Simulation summary

Compound; Functional; Remark; ΔE of reaction with adsorbates at infinite separation [eV]
the reaction Al(CH3)F2* → Al(CH3)F* + F* on Al/Ni-terminated NiAl(110); optB88-vdW//rev-vdW-DF2; this method puts whole depositions too far uphill; 0.73